Calculations on an O vacancy with 2 added H near the a-SiO₂/a-InGaZnO₄ interface (model 2) (2.3 Å into the amorphous InGaZnO4 from interface 1) with r2SCAN (remark: one site in one model; shallow levels aren't counted; the passivant doesn't stay bonded at the defect; the defect moves or rebonds away from this site; its depth differs with its charge) yield a stable charge state across the a-InGaZnO₄ band gap of 4 e.
Calculations on O vacancy with 2 added H atoms near the amorphous Al₂O₃/amorphous InGaZnO₄ interface (0.4 Å into the amorphous Al2O3 from interface 2) with r2SCAN (remark: one site in one model; shallow levels aren't counted; the passivant doesn't stay bonded at the defect; includes a wider rearrangement of the stack) yield a stable charge state across the a-InGaZnO₄ band gap of 4 e.
Calculations on V_O + H near the interface of a-HfO₂ on a-InGaZnO₄ (2.4 Å into the amorphous InGaZnO4 from interface 1) with HISS (remark: one site in one model; shallow levels aren't counted; the passivant doesn't stay bonded at the defect; includes a wider rearrangement of the stack; its depth differs with its charge) yield a stable charge state across the a-InGaZnO₄ band gap of 3 e.